Computed values

formula; symmetry; system; functional; remark; result
ZrSi2; Cmcm; (001) surface, 7.3 Å film; r²SCAN; doubtful: it includes the strain energy of another functional's geometry; surface energy 1.57 J m⁻²
rhombohedral graphite (carbon); -; isolated sheet, 3-layer-thick film; vdW-DF-C09; -; cleaving energy 0.97 J m⁻²
ordered GaAs₀.₄Sb₀.₆; R3m; (112̄0) surface plane, 6.3 Å thick film; PBEsol; -; electron affinity (EA) 4.73 eV
β-H₂CdO₂; -; isolated sheet, thickness 1 layer; rev-vdW-DF2; -; IP 4.63 eV
CdHg2Zn3Se6; Cm; (010) surface, 12.7 Å film; HSE06@PBE; -; computed smallest valence-to-conduction band gap at the same k-point 1.635 eV
Zn₄Sn₂SiGeO₁₂; R3; -; MACE-MPA-0+D3(BJ) (machine-learned potential); -; bulk elastic modulus 202 GPa
TiMoP₂; Imm2; -; PBE; -; "lattice constant a 3.207 angstrom; lattice parameter b 3.311 angstrom; cell parameter along the c axis 11.15 angstrom; density ρ 5.772 g/cm3; average nearest-neighbour interatomic distance 2.466 angstrom; minimum distance between any two atoms 2.449 angstrom"
monoclinic lithium carbonate; -; (001) surface plane, 5.6 Å thick film; PBE0@PBE; -; electron affinity (EA) 0.45 eV
Cd₂HgTe₃; I4̄m2; (100) surface plane, 7.1 Å thick film; LDA; -; IP 5.35 eV
rutile-type ZrO2; P42/mnm; (001) surface, 8.2 Å film; HSE06@PBE; -; IP 6.42 eV
Mg4ZnO5; Immm; -; PBEsol; -; "wavenumber of the lowest-lying optical phonon at the Brillouin zone centre (negative if imaginary) 135.5 cm^-1; mean electronic dielectric constant ε∞ 3.532; n∞ (orientational average) 1.879"
zinc-blende aluminum phosphide; -; -; r2SCAN+D3(BJ); -; volume 20.2 Å^3/atom